DFT results

| formula | system | theory | remark | switching barrier [meV per formula unit] |
|---|---|---|---|---|
| cation-codoped polar orthorhombic HfO2 containing Ga (12.5% of cation sites) and Ta (12.5% of cation sites) | zero pressure, single Hf24Ga4Ta4O64 SQS realization, lowest switching path found with all atoms free to move independently, 32 f.u. | r2SCAN meta-GGA | not checked against measurements; the saddle is unconfirmed | 9.2 |
| wurtzite GaN with Zn on 16.7% of the cation sites and Nb on 8.33% of the cation sites | stress-free, one quasi-random Ga36Zn8Nb4N48 cell, lowest unconstrained path found for polarization reversal in 48 formula units | DFT-LDA | not checked against measurements | 105.7 |